DFT results

Task: estimate the r2SCAN meta-GGA result for TaBiSr$_2$O$_6$ [Pmm2] (remark: doubtful: it includes the strain energy of another functional's geometry).
Answer: formation energy from the elements -2.64 eV per atom

Q: What does r2SCAN meta-GGA give for Nb2WTaO8 [Pmmm] (remark: doubtful: it includes the strain energy of another functional's geometry)?
A: The formation energy from the elements is -2.50 eV per atom.

Q: What does DFT-LDA give for ReTaW$_2$S$_8$ [P$\bar{6}$m2]?
A: The formation energy from the elements is -0.93 eV per atom.

Q: What does rev-vdW-DF2 give for Ge$_4$SSe$_3$ [Pmm2]?
A: The formation energy from the elements is -0.25 eV per atom.

Task: estimate the DFT-LDA result for K$_3$B$_2$Ta$_2$NbO$_{12}$ [Amm2] (remark: doubtful: it includes the strain energy of another functional's geometry).
Answer: formation energy from the elements -2.93 eV per atom

Q: What does DFT (PBE) give for AlGaInSb$_3$ [P3m1]?
A: The formation energy from the elements is -0.13 eV per atom.

Task: estimate the r2SCAN meta-GGA result for Co$_2$NiPt [P4mm] (remark: doubtful: it includes the strain energy of another functional's geometry).
Answer: formation energy from the elements -0.04 eV per atom

Q: What does PET-OMAD-S (machine-learned potential) give for GaInSb$_2$ [P3m1]?
A: The formation energy from the elements is -0.08 eV per atom.

Q: What does MACE-MPA-0 (machine-learned potential) give for zirconium germanate (ZrGeO$_4$) [Pmmm]?
A: The formation energy from the elements is -2.52 eV per atom.

Task: estimate the DFT (PBE) result for ZrPbMg$_2$O$_6$ [Fm$\bar{3}$m] (remark: doubtful: it includes the strain energy of another functional's geometry).
Answer: formation energy from the elements -1.64 eV per atom

Task: estimate the AM05 result for cubic BiRb$_3$ [Fm$\bar{3}$m] (remark: doubtful: it includes the strain energy of another functional's geometry).
Answer: formation energy from the elements -0.28 eV per atom

Q: What does DFT (PBEsol) give for AlGaO$_3$ [R32] (R32 configuration, 71% heteroatomic pairs)?
A: The formation energy from the elements is -2.54 eV per atom.